Q: What does PBE+D3(BJ) give for trigonal titanium tin sulfide TiSnS4 [P-3m1, trigonal] (+2.4% biaxial strain in the (0001) plane) (remark: doubtful: the gap is so narrow that the bands may be inverted)?
A: The orientationally averaged effective hole mass (harmonic average) is 0.605 mₑ.